First-principles data

DFT (r2SCAN) gives an In atom (bonded to 5 O; 3.94 Å from the defect) at an O vacancy holding two H (charge 0; as two H on metals; the missing O was bonded to 3 Zn; nearest metals Zn at 1.6 Å, Zn at 2.1 Å, Zn at 2.3 Å, Zn at 3.1 Å and In at 3.7 Å) in a-InGaZnO4 obtained at a quenching rate of 270 K ps⁻¹ (remark: such values missed their lab check, which had only other elements; a learned potential made the glass) a ¹¹⁵In nuclear quadrupole coupling constant (C_Q) of 287 MHz and an asymmetry η_Q of the quadrupole coupling tensor of 0.29.